Crystal  Symmetry  Method  Result
Zn3Au4Y2  Cmce, no. 64  r2SCAN meta-GGA  width of the energy range where the principal components of Re ε differ in sign 0.00 eV; ⟨ε_2^inter⟩ (800–2500 nm) 52
InGeWO6  P42nm, no. 102  r2SCAN+U  mean Bader charge on indium atoms 2.04 e; mean Bader charge on germanium atoms 2.55 e; mean Bader charge on tungsten atoms 2.92 e; mean Bader charge on oxygen atoms -1.25 e
Li3GdAt6  C2  r2SCAN+rVV10  magnetic moment per atom 0.7 μB/atom
PdCu5Au6  Immm  r2SCAN meta-GGA  principal component of the electric field gradient at the palladium site -2.23 ×10²¹ V/m²; asymmetry parameter η of the Pd EFG tensor 0.37; absolute value of eQV_zz/h at the palladium nucleus 35.6 MHz; highest nuclear quadrupole resonance frequency of palladium 10.4 MHz
InPdRhZr  F-43m, no. 216  r2SCAN meta-GGA  Zr 4d partial density of states at the Fermi level per eV per Zr atom 0.71; Rh 4d partial density of states at the Fermi level per eV per Rh atom 0.77; Pd 4d partial density of states at the Fermi level per eV per Pd atom 0.36; In 5s partial density of states at the Fermi level per eV per In atom 0.040; In 5p partial density of states at the Fermi level per eV per In atom 0.50
In12AgSr2  P4/nbm, no. 125  r2SCAN meta-GGA  Bader volume averaged over Sr sites 22.3 Å3; Bader volume averaged over Ag sites 22.3 Å3; Bader volume averaged over In sites 29.0 Å3
AgCu7  Fmmm, no. 69  r2SCAN meta-GGA  Im ε_inter at ħω = 0.5 eV 8.2; Im ε_inter at ħω = 0.75 eV 2.5; Im ε_inter at ħω = 1 eV 1.1; Im ε_inter at ħω = 1.25 eV 0.58; Im ε_inter at ħω = 1.5 eV 0.38; Im ε_inter at ħω = 2 eV 7.0
Au2CoY8  C2/m, no. 12  r2SCAN meta-GGA  Y 4d partial density of states at the Fermi level per eV per Y atom 0.69; Co 3d partial density of states at the Fermi level per eV per Co atom 0.27; Au 5d partial density of states at the Fermi level per eV per Au atom 0.061
Al3CrZr2  P63/mmc, no. 194  r2SCAN meta-GGA  shear modulus of elasticity 89.5 GPa; Young's modulus 213 GPa; Poisson's ratio ν 0.19; calculated density 4.93 g/cm3; inverse volume compressibility 116 GPa; A_U 0.02
IrSbS  Pbca, no. 61  r2SCAN meta-GGA  electron density-of-states effective mass 1.9 m_e; effective conduction band density of states (300 K) 6.6e+19 cm⁻³; energy difference between the first and second conduction bands 0.00 eV; valence-band hole effective mass 0.99 m_e; density of states effective mass of holes 1.0 m_e; effective density of states for holes at T = 300 K 2.7e+19 cm⁻³
HfFr4Se4  I-42m, no. 121  r2SCAN+rVV10  Bader volume averaged over Fr sites 46.0 Å3; Bader volume averaged over Hf sites 15.1 Å3; Bader volume averaged over Se sites 47.0 Å3
CaZr2Ir3  P4/mmm  r2SCAN meta-GGA  ρλ along the worst axis 20.3 ×10⁻¹⁶ Ω m²
Au2Ge2Bi  I4/mmm, no. 139  r2SCAN meta-GGA  Bader volume averaged over Au sites 22.6 Å3; Bader volume averaged over Ge sites 17.3 Å3; Bader volume averaged over Bi sites 26.7 Å3
CuK5As2  R-3m, no. 166  r2SCAN+rVV10  E_form -0.5 eV atom⁻¹
GaCu5Pt6  Immm, no. 71  r2SCAN meta-GGA  E_form -0.3 eV atom⁻¹
ScPrSi  I4/mmm, no. 139  r2SCAN meta-GGA  Im ε_inter at ħω = 0.5 eV 18; Im ε_inter at ħω = 0.75 eV 17; Im ε_inter at ħω = 1 eV 20; Im ε_inter at ħω = 1.25 eV 17; Im ε_inter at ħω = 1.5 eV 21; Im ε_inter at ħω = 2 eV 17
In3Y5  P63/mcm, no. 193  r2SCAN meta-GGA  ρλ along the worst axis 34.5 ×10⁻¹⁶ Ω m²
Au5GeBi2  Cm, no. 8  r2SCAN meta-GGA  calculated density 14.4 g/cm3
Li2GeWO6  R3  r2SCAN meta-GGA  atomic volume 10 Å^3/atom
Al2Cu2PdRhTi2  P-4m2, no. 115  r2SCAN meta-GGA  unscreened Drude plasma energy 3.20 eV; energy of the lowest-lying plasmon 15.89 eV; plasmonic quality factor −ε_1/ε_2 at 633 nm 0.07; solar absorptance of an opaque sample 47 %; visible light transmittance of a 10 nm film 30 %; width of the energy range where the principal components of Re ε differ in sign 0.00 eV
SrRhSi  P4/nmm  r2SCAN+rVV10  atomic volume 24 Å^3/atom
PtIr2Mg3Y2La  Amm2, no. 38  r2SCAN meta-GGA  La 5d partial density of states at the Fermi level per eV per La atom 0.74; La 4f partial density of states at the Fermi level per eV per La atom 0.090; Y 4d partial density of states at the Fermi level per eV per Y atom 0.72; Ir 5d partial density of states at the Fermi level per eV per Ir atom 0.28; Pt 5d partial density of states at the Fermi level per eV per Pt atom 0.11
Nb2Ac5O12  C2/m, no. 12  r2SCAN shifted to the HSE06 gap  calculated absorption onset energy minus bandgap 0.11 eV; threshold energy for direct absorption of 10 per micrometer 2.77 eV; optical absorption coefficient for vertical transitions at a wavelength of 589 nm 0.00 per μm; ideal solar conversion efficiency of a 0.5 micron thick PV cell without phonon-assisted absorption 8.1 %
Sc5MgPd6  Immm  r2SCAN meta-GGA  nearest-neighbour Sc–Pd distance 2.81 angstrom; nearest-neighbour Mg–Pd distance 2.87 angstrom